{"formula": "amorphous In-Ga oxide (In:Ga = 1:5)", "case": "O atom (bonded to 3 Ga; 2.38 Å from the defect) at an O vacancy with one H 4.1 Å away (charge +1; as H on metal; the missing O was bonded to 3 Ga; the metals nearest to the vacant site are Ga at 2.2 Å, Ga at 2.6 Å, Ga at 2.9 Å, Ga at 3.1 Å and Ga at 3.1 Å)", "xc": "LAK on r²SCAN geometries", "remark": "such values missed their lab check; a learned potential made the glass", "quadrupole coupling C_Q of ¹⁷O [MHz]": 5.14}
{"formula": "zircon (ZrSiO4)", "case": "H_i–H_i center, charge +1, spin 1/2, about C1 symmetry, nucleus: O with 1 Si at 1.61 Å and 2 Zr at 2.17 to 2.20 Å, 2.17 Å from the atom with the most spin", "xc": "r²SCAN on HSE06 geometries", "remark": "this charge is never the stable one; the sign means little, as η is near 1", "quadrupole coupling eQVzz/h of ¹⁷O [MHz]": 2.43}
{"formula": "2H-tungsten(IV) selenide", "case": "O_Se–V_Se center, 2H polytype, at the measured lattice, charge 0, C3v symmetry, local vibrational mode: the 2nd highest of 2, 2-fold degenerate", "xc": "r2SCAN", "isotope shift of the harmonic wavenumber (¹⁸O in place of ¹⁶O at the defect's O) [cm-1]": -26.9}
{"formula": "bare In0.5Ga0.5As(110) surface", "case": "surface Ga atom (bonded to 3 As, and to 2 O of the adsorbate; 2.1 Å below the adsorbate-free surface's top heavy atom) beside reacted O3 (split into O2 (on As and Ga) and O (on As and Ga)), coverage 0.69 × 10¹⁴ cm⁻²", "xc": "PBEsol ΔSCF on r²SCAN+rVV10 geometries", "remark": "its lab check passed, but had no case like this; the alloy is an ordered stand-in; other products may be lower", "core-level Ga 2p3/2 binding-energy shift (relative to the substrate's own line) [eV]": 0.08}
{"formula": "m-zirconium(IV) oxide", "case": "Ge_Zr–Y_Zr center, charge 0, spin 1/2, about C1 symmetry, nucleus: Zr with 7 O at 2.02 to 2.36 Å, 2.12 Å from the atom with the most spin", "xc": "DD-PBE0 on HSE06 geometries", "remark": "a lower, rearranged state exists; the isotropic part is numerically unsure by about 3 MHz; the isotropic part lacks core polarization", "isotropic ⁹¹Zr hyperfine coupling a [MHz]": 13.2}
{"formula": "an extra Ir atom in amorphous SiO2 of low density", "case": "charge -1, Fermi level at mid-gap, mean over cells' lowest sites", "xc": "DD-PBE0 on r²SCAN geometries", "remark": "not checked against measurements; the glass is a bond-switching model", "solution energy (against a free Ir atom) [eV]": 1.00}
{"formula": "InSb (F-43m) with C replacing 6.25% of the Sb atoms (9.0×10²⁰ cm⁻³)", "case": "periodic dopant array, charge state q = 0, cell fixed to the undoped r2SCAN+rVV10 lattice, no SOC", "xc": "HSE06 on r²SCAN geometries", "remark": "this method missed its lab check", "calculated change in the band gap (undoped host with as many holes in jellium) [eV]": -0.018, "rise of the absorption edge (undoped host with as many holes in jellium) [eV]": 0.593, "optical effective mass (undoped host with as many holes in jellium) [m_e]": 0.394, "unscreened plasma energy (undoped host with as many holes in jellium) [eV]": 1.78}
{"formula": "aqueous acid attack by H3O⁺ on cluster-modeled Al2O3 (AlF2(H2O)-OAl(OH)2(H2O)) with hydrolytic Al-O bond rupture", "case": "microsolvated by 3 additional H2O, c(etchant) = 1 mol/L, bond hydrolysis", "xc": "ωB97M-V/C-PCM//B3LYP-D4", "remark": "this method missed its lab check; includes the metal's uptake of water; the metal may hold too few waters; forms with a further bridge, which can be much lower, were left out", "Gibbs energy of the reactant complex relative to the separated reactants (25 °C) [kJ/mol]": -61.0, "Gibbs energy of the transition state relative to the separated reactants (Al-O breaks, 25 °C) [kJ/mol]": -20.4, "Gibbs energy of the product complex relative to the separated reactants (25 °C) [kJ/mol]": -43.3}
{"formula": "aqueous-phase reaction of H2O with Si(OH)3-SiH(SiH3)2 (Si cluster model) that breaks the Si-Si bond", "case": "+3 explicit H2O, pure H2O, associative", "xc": "r²SCAN-D4/SMD//B3LYP-D4", "remark": "this method missed its lab check", "Gibbs energy of the reactant complex relative to the separated reactants (25 °C) [kJ/mol]": 4.3, "Gibbs energy of the first intermediate relative to the separated reactants (adduct, 25 °C) [kJ/mol]": 50.0, "Gibbs energy of the second transition state relative to the separated reactants (Si-Si breaks and H transfer, 25 °C) [kJ/mol]": 74.2, "Gibbs energy of the second intermediate relative to the separated reactants (with the bond broken and a new group on the center, 25 °C) [kJ/mol]": 37.1, "Gibbs energy of the product complex relative to the separated reactants (25 °C) [kJ/mol]": -79.0}
{"formula": "SiMe3(NHSiMe3) adsorbed on bare Al(111)", "case": "coverage 0.91 per nm², intact", "xc": "r²SCAN+rVV10", "shortest nonbonded distance from adsorbate H to surface Al [Å]": 3.00}
{"formula": "aqueous cleavage of the Si-Ge bond of SiH2-Ge on an edge of a ten-atom cage cut from silicon and capped with H, as on a (100) face, with Si elsewhere (a cluster model of SiGe) by HF", "case": "with 3 extra explicit water molecules and 1 M etchant, via an associative route", "xc": "LC-ωPBE-D3(BJ)/SMD//B3LYP-D4", "remark": "this method missed its lab check; no saddle was found, so a constrained structure stands in for it", "Gibbs energy of the second transition state relative to the separated reactants (Si-Ge breaks, 25 °C) [kJ/mol]": 121.9}
{"formula": "a-Si:H (10% H, H12Si108 cell)", "case": "reaction Si-Si + HCl → Si-Cl + H-Si of one molecule with one Si-Si bond, cleaving one typical 2.37 Å bond, attacked Si 4-fold and leaving Si 4-fold coordinated by Si, angles to the bond at the leaving atom 90°, 96° and 116°", "xc": "r²SCAN+rVV10", "remark": "a learned potential made the glass; some cells of the glass have a lower form; the molecule splits at another bond first", "zero-point correction to the reaction energy (from the free gas and the empty glass) [eV]": 0.06}